Simulation summary

[HSE06 ΔSCF on r²SCAN geometries] 4H-SiC, C_Si–Mg_Si complex, 4H polytype, charge -2, on the Si site with 4 C at 1.88 to 1.89 Å, atom: C with 4 C at 1.59 to 1.71 Å, part of the defect (remark: such values missed their lab check): C 1s core-level shift with respect to the site-averaged pristine bulk value = 2.55 eV
[r²SCAN ΔSCF on HSE06 geometries] amorphous Al2O3 on amorphous In3GaZn2O8, O atom (bonded to 1 H at 1.01 Å, 1 Zn at 2.02 Å and 2 In at 2.12 to 2.41 Å; bonded to the added H; 6.6 Å into the amorphous In3GaZn2O8 from the other interface) at Sn on In's site with added H (charge +2; 7.1 Å into the amorphous In3GaZn2O8 from the interface) in a stack (remark: atoms' shifts narrowly missed their lab check; one small model of the interface): O 1s core-electron binding energy shift (ΔCEBE), zeroed at the interior average of the amorphous In3GaZn2O8 film without the defect = 1.94 eV
[harmonic transition-state theory on optB88-vdW//rev-vdW-DF2] BH3* → BH2* + H* on Mo(110) precovered with 6.2 I/nm², A = 1.12 nm² (remark: the same calculation in rev-vdW-DF2 missed its lab check on clean surfaces' barriers; any barrier to entering the layer is left out): log10 of the reactive sticking coefficient at 300 °C, neglecting site blocking by the layer = 0.0
[optB88-vdW//rev-vdW-DF2] Ni(CO)4* on Cl-precovered Ni-terminated δ-Ni2Si(100) (cell axes ordered b < a < c, 3.8 Cl per nm²), A = 1.05 nm² (remark: the same calculation in rev-vdW-DF2 missed its lab check on clean surfaces; the layer rearranges into a higher form than its reference, and a lower one may exist; it may split as it lands): E_ads (negative if bound) = -2.01 eV
[ωB97M-V//ωB97X-D3(BJ)] gaseous Pt(CO)3(PMe3), name: tricarbonyl(trimethylphosphine)platinum: proportion of C 2p character in the extra electron's orbital at the fragmented anion geometry = 62 %, proportion of O 2p character in the extra electron's orbital at the fragmented anion geometry = 23 %, portion of the attached electron's MO in the fragmented anion not spanned by the occupied free-atom shells = 13 %, ⟨r²⟩^(1/2) of the extra electron's orbital in the dissociated anion = 2.4 angstrom
[rev-vdW-DF2] NH2 adsorbed on Ir(111) precovered with 2.5 Me-amd per nm², 1.61 nm² cell, Me-amd: N,N'-dimethylacetamidinate (remark: this method missed its lab check on clean surfaces; the clean surface's cell may differ in width): shift in adsorption energy vs. the clean surface (positive if weaker) = 0.34 eV
[rev-vdW-DF2] SiO2(101) (α-cristobalite, 4.9 single silanols/nm²), band of the antisymmetric C-H stretch of CH2 bonded to C and Zn (mixed with the antisymmetric C-H stretch of CH3 bonded to C; one mode per cell) at the reacting site after the step Hf-O-H* + ZnEt2 → Hf-O-ZnEt* + C2H6 (earlier: HfCl4 binds at O-H and loses Cl as HCl, then H2O replaces the grafted group's Cl with OH, releasing HCl (three times)), simulation cell of 1.6 nm² (remark: the product may have lower forms): mean bond distance of the stretching bonds = 1.103 angstrom
[r²SCAN molecular dynamics] AlN(0001), with NH2 on three in four of the top Al atoms and NH3 on the rest, recoil ejection of NH2 from the surface, kick along the outward normal to the group NH2 as a whole, which has 1 N-Al bond to the surface and whose N lies 0.57 Å below the highest atom, 1.00 nm² cell at 0 K, one trajectory after a recoil of 5.31 eV: max atomic displacement (slab atoms, at the time of NH2 escape) = 0.53 angstrom
[r²SCAN+rVV10//rev-vdW-DF2] splitting of surface-bound SiH3CH3 into adsorbed SiH2CH3 and one hydrogen adatom on the silicon-terminated (112) face of tetragonal MoSi2 precovered with 16.9 fluorine atoms per square nanometer, A = 1.24 nm² (remark: the same calculation in rev-vdW-DF2 missed its lab check on clean surfaces' barriers; the surface itself rearranges; the layer rearranges into a higher form than its reference, and a lower one may exist; an adsorbed state may be short-lived; the layer has a lower arrangement that the search missed; may include a further rebuilding of the surface; only an estimate, as no saddle converged): E_a,rev (from separately adsorbed products) = 1.12 eV
[PBEsol] Rh in Fm-3m, randomly placed Sb atoms on Rh sites, 2.9 per 100 lattice sites: RMS atomic displacement from lattice sites = 0.04 angstrom, largest principal strain against the perfect crystal at equal volume, in any cell, uncertain by up to 2 points = 0.2 %
[r²SCAN-D4//ωB97X-D3(BJ)] product complex of the gas-phase ligand exchange Ni(CH2CHCH2)Cp + SiCl(CH3)3 → NiCpCl + Si(CH2CHCH2)(CH3)3, singlet state (remark: not checked against measurements): H_rel (298 K, separated reactants as zero) = 12.5 kJ mol⁻¹
[HSE06 on r²SCAN geometries] amorphous multicomponent oxide with In, Ga and Zn cations in a mole ratio of 1:1:4, O atom (bonded to 1 In and 3 Zn at 2.00 to 2.05 Å), melt-quench model no. 5, without defects (remark: such values missed their lab check; a learned potential made the glass; the sign means little, as η is near 1): electric quadrupole coupling constant C_Q of the O-17 nucleus = -3.36 MHz